Simulation summary

## Y2Ge3N4O3 [P-421m]
PBEsol results
remark: without LO-TO splitting
ω_max(Γ): 891 cm^-1

## Ga3Al2N2Sb3 [Cm]
PBEsol results
remark: without LO-TO splitting
ω_max(Γ): 581 cm^-1

## Hf5SSe8Te [Cm]
rVV10 results
remark: without LO-TO splitting
ω_max(Γ): 272 cm^-1

## CaAu2Zn5 [Immm]
SevenNet-l3i5 (machine-learned potential) results
remark: without LO-TO splitting
ω_max(Γ): 192 cm^-1

## AgCu7 [P4/mmm]
EAM (force field) results
remark: without LO-TO splitting
ω_max(Γ): 257 cm^-1

## MgPb4S4Se [C2/m]
PBEsol results
remark: without LO-TO splitting
ω_max(Γ): 241 cm^-1

## RuFe2Al3 [P4/mmm]
PBEsol results
remark: without LO-TO splitting
ω_max(Γ): 347 cm^-1

## Ta5Mo [P-3m1]
PET-OMat-S (machine-learned potential) results
remark: without LO-TO splitting
ω_max(Γ): 183 cm^-1

## MgZrPdZn [F-43m]
PET-OMat-S (machine-learned potential) results
remark: without LO-TO splitting
ω_max(Γ): 250 cm^-1

## CoNi2Ga6 [P-3m1]
MACE-MPA-0 (machine-learned potential) results
remark: without LO-TO splitting
ω_max(Γ): 209 cm^-1

## In2TeS [R3m]
PET-MAD-S 1.6+D3(BJ) (machine-learned potential) results
remark: without LO-TO splitting
ω_max(Γ): 249 cm^-1

## Ni3GeSe4 [I-42m]
PBEsol results
remark: without LO-TO splitting
ω_max(Γ): 266 cm^-1

## MgPb2S3 [Immm]
PBEsol results
remark: without LO-TO splitting
ω_max(Γ): 248 cm^-1

## Sc2ZnAl3 [P63/mmc]
MACE-MPA-0 (machine-learned potential) results
remark: without LO-TO splitting
ω_max(Γ): 403 cm^-1

## PtNi3Al6 [P3m1]
MACE-MPA-0 (machine-learned potential) results
remark: without LO-TO splitting
ω_max(Γ): 369 cm^-1

## Ca2Ag [I4/mmm]
MACE-MPA-0 (machine-learned potential) results
remark: without LO-TO splitting
ω_max(Γ): 153 cm^-1

## NbCr [Pm-3m]
rVV10 results
remark: without LO-TO splitting
ω_max(Γ): 273 cm^-1

## CoPt4Zn [P4/mmm]
PET-OMat-S (machine-learned potential) results
remark: without LO-TO splitting
ω_max(Γ): 232 cm^-1

## TiNiAl2 [Cmcm]
PBEsol results
remark: without LO-TO splitting
ω_max(Γ): 415 cm^-1

## Ag2SnTiS4 [Pmn21]
PBEsol results
remark: without LO-TO splitting
ω_max(Γ): 428 cm^-1

## Co2PtNi8 [C2/m]
EAM (force field) results
remark: without LO-TO splitting
ω_max(Γ): 302 cm^-1

## RuCo4Ni [Amm2]
MACE-MPA-0 (machine-learned potential) results
remark: without LO-TO splitting
ω_max(Γ): 242 cm^-1

## CsInBr2 [C2/c]
PBEsol results
remark: without LO-TO splitting
ω_max(Γ): 103 cm^-1

## InAlBP3 [P3m1]
PET-OMAD-S (machine-learned potential) results
remark: without LO-TO splitting
ω_max(Γ): 698 cm^-1